DFT results

compound  symmetry  system  method  computed energy gap [eV]  expt.
Cu₂SiS₃ (100) surface  Cmc2₁  film thickness 16.2 Å  HSEsol  2.67  bulk Cu2SiS3 (phase not stated): band gap 2.56 eV
IrCo2Pt  R-3m  -  SOGGA  0.00  -